DFT results

Formula, Case, Functional, Remark, Charge state stable for all Fermi levels in the Si band gap [e]
a Si dangling bond (backed by two Si and one O) with added F near the interface of Al-doped HfO2/SiO2 on Si(001), "0.6 Å into the Si from interface 1, the upper (001) face of Si against SiO2", r2SCAN, one site in one model; shallow levels aren't counted; a lower structure may be missing, 0.00
Si vacancy plus 4 H atoms near the interface of Si4O5N2 on an Si(001) substrate, 1.0 Å into the Si from interface 1, HISS, one site in one model; shallow levels aren't counted, 0.00
oxygen vacancy near the SiO2/Si(001) interface, 0.5 Å into the amorphous SiO2 from interface 1, r2SCAN, one site in one model; shallow levels aren't counted, 0.00
interstitial O near the interface of Hf0.5Zr0.5O2/SiO2 on Si(001), "1.5 Å into the amorphous SiO2 from interface 3, the second interface of SiO2 with Hf0.5Zr0.5O2, bonded to 1 O + 1 Si at charge 0, bonded to 2 Si at charge -2", r2SCAN, one site in one model; shallow levels aren't counted, -2